First-principles data

At the rev-vdW-DF2 level, the reaction Ti(CH3CH(CH3)O)* → Ti* + CH3CH(CH3)O* on Si/Ti-terminated C54-TiSi2(131) (axes a < b < c) (remark: this method puts whole depositions too far uphill) shows a ΔE_rxn (species adsorbed separately) of 0.60 eV.